First-principles data

1. aqueous SiH3-GeH3 + F⁻ reaction (Si–Ge cleavage, SiGe cluster model), 3 additional explicit water molecules, 1 M etchant, associative mechanism: PBE0-D3(BJ)/SMD//B3LYP-D4 (remark: this method missed its lab check; no saddle was found, so a constrained structure stands in for it) ΔG(TS3, Si–O formation) vs. separated reactants at 25 °C 72.9 kJ mol⁻¹
2. the aqueous cleavage of the Si-Si bond of SiH2(OH)-Si(SiH3)2GeH3 (a cluster model of SiGe) by HF, 3 further explicit waters, etchant at 1 mol/L, associative path: r2SCAN-D4/SMD//B3LYP-D4 (remark: this method missed its lab check; in ωB97M-V/SMD it lies below a neighboring minimum, so is no barrier from that side) Gibbs free energy of TS3 (H transfer) relative to the separated reactants at 25 °C 37.8 kJ mol⁻¹